DFT results

* NaLi2CuF6 (R3): r²SCAN occupation n_3d per Cu atom 8.7, occupied Cu 3d band center relative to the valence band maximum -3.02 eV, occupation n_2p per F atom 5.7, occupied F 2p band center relative to the valence band maximum -1.77 eV
* BaMn3(P2O7)2 (P21/c, No. 14): r²SCAN+U c-axis hole effective mass 5.4 m0, hole eff. mass (b direction) 9.2 m0